First-principles data

FeCo7 (P-6m2, #187) by SevenNet-l3i5 (machine-learned potential) => bulk modulus 112 GPa